Simulation summary

Formula	Space group	System	Functional	Remark	Result
Mg2ZnP2	P3m1, #156	valence-band holes	r2SCAN with spin–orbit coupling	-	highest power factor over relaxation time (300 K) 9.7 ×10¹⁰ W/(m K² s); highest power factor over relaxation time (600 K) 32 ×10¹⁰ W/(m K² s); highest power factor over relaxation time (900 K) 58 ×10¹⁰ W/(m K² s)
YP5	P21/m, #11	-	r2SCAN with spin–orbit coupling	The undoped crystal's own electrons and holes change the coefficient by 10 μV/K or more up to 10¹⁹ per cm³ at 600 K and up to 10²⁰ at 900 K, and the second set's often at heavier doping and lower temperature too. Those values, of which some even have their sign reversed, hang on the gap, and on giving electrons and holes the same relaxation time. r2SCAN usually makes a gap too narrow. HSE06 gives these bands a gap of 0.70 eV	undoped conductivity over relaxation time (300 K) 0.0024 ×10¹⁸ per Ω m s; undoped conductivity over relaxation time (600 K) 0.16 ×10¹⁸ per Ω m s; undoped conductivity over relaxation time (900 K) 0.86 ×10¹⁸ per Ω m s
LaIr2O6	P-31m, #162	-	r²SCAN	-	mean on site force constant (La) 108 N/m; mean on site force constant (Ir) 618 N/m; mean on site force constant (O) 198 N/m
C8H10O8P2U	P21/c, #14	at 300 kelvin	r2SCAN+rVV10	-	lattice thermal conductivity within one 100 nm grain (a) 1.2 W/(m K); lattice thermal conductivity within one 100 nm grain (b) 1.1 W/(m K); lattice thermal conductivity within one 100 nm grain (c) 0.91 W/(m K)